Calculated properties

Pb3SnTe4 in P4/mmm, Au substituting for Pb (site 2 of 2), 1 in 12
functional: DFT (PBE)
remark: doubtful: it includes the strain energy of another functional's geometry
substitutional energy: 1.67 eV

Bi1 Ca2 In1 Sr2 in Pmm2
functional: PET-OMat-S (machine-learned potential)
enthalpy of mixing ΔH_mix from the P4mm end members Ca4InBi and Sr4InBi: 1.791 meV/atom

CdScInO4 in R3m, (11-20) surface, 7.0 Å film
functional: DFT (PBE)
ionization energy: 5.63 eV

S1 Se1 Si1 in I2_12_12_1
functional: SevenNet-l3i5+D3(BJ) (machine-learned potential)
Debye temperature from elastic constants: 272.2 K

rock-salt TiN in Fm-3m
functional: DFT (PBE)
unit-cell parameter a: 4.250 angstrom
ρ: 5.355 g/cm3
average nearest-neighbor distance: 2.125 angstrom
mean interatomic distance between titanium and its 6 nearest neighbouring atoms: 2.125 angstrom
expt.: a = 4.244 Å, density = 5.4 g/cm³ (cubic, 293 K)

ZrO2 in Ccce, F substituting for O, under -3.6% of biaxial strain in the (110) plane, 1 in 16
functional: DFT-LDA
remark: doubtful: it includes the strain energy of another functional's geometry
substitutional energy: 1.65 eV

Ag1 Sb1 Se1 Te1 in P3m1, (11-20)-oriented surface, 4.2 Å thick layer
functional: DFT (PBE)
E_vac − E_CBM: 3.38 eV

Co1 Fe1 Ni1 in Imm2, (010)-oriented surface, 8.7 Å thick layer
functional: EAM (force field)
surface energy: 1.85 J/m²

Bi1 Sb1 Se2 Te1 in C2/m
functional: vdW-DF-cx
remark: doubtful: the gap is so narrow that the bands may be inverted
electron effective mass m*: 0.11 m_e

O8 Ti1 Zr3 in I-42m, neutral O vacancy defect (VO) (3-fold site), 24 atoms/cell
functional: DFT (PBEsol)
average displacement of first-nearest-neighbor atoms away from the defect site: -0.020 angstrom
displacement d_max of the most displaced host atom: 0.212 angstrom

CuPt-type InGaAs2, (11-20)-oriented surface, 4.2 Å thick layer
functional: DFT (PBE)
E_vac − E_CBM: 3.42 eV

Cl6 Cs1 K1 Sn1 in F-43m, (110)-oriented surface, 7.4 Å thick layer
functional: PBE0@PBE
calculated smallest direct gap: 4.879 eV